Calculated properties

r²SCAN run on orthorhombic magnesium germanium nitride (space group Pna21) finished: enthalpy of formation = -0.73 eV atom⁻¹
r²SCAN run on UNTe (space group P4/nmm) finished: enthalpy of formation = -1.45 eV atom⁻¹
r²SCAN run on InOs2O6 (space group P42/mnm) finished: enthalpy of formation = -1.28 eV atom⁻¹
r²SCAN run on CaNi12B6 (space group R-3m) finished: enthalpy of formation = -0.36 eV atom⁻¹
r²SCAN+D4 run on sulfur(II) bromide (space group P21) finished: enthalpy of formation = 0.06 eV atom⁻¹
PBE run on Ti4NH3 (space group Pm-3m) finished: enthalpy of formation = -0.73 eV atom⁻¹
r²SCAN+rVV10 run on MnNiBe2 (space group P4/mmm) finished: enthalpy of formation = -0.28 eV atom⁻¹
r²SCANh run on Ba2ZnAs2 (space group Ibam) finished: enthalpy of formation = -1.20 eV atom⁻¹
r²SCAN+rVV10 run on KBaMgF5 (space group P4/nmm) finished: enthalpy of formation = -3.83 eV atom⁻¹
r²SCAN+rVV10 run on Mn3Te2Se4 (space group P3m1) finished: enthalpy of formation = -0.58 eV atom⁻¹
r²SCAN run on LiAuO (space group I4/mmm) finished: enthalpy of formation = -1.07 eV atom⁻¹
HSE06 run on Cu2CdSiSe4 (space group Pmn21) finished: enthalpy of formation = -0.53 eV atom⁻¹